## (100)-oriented cubic Sc4Ru7As6 surface (Im-3m)
RPBE results
ΔE_O (RPBE): -2.04 eV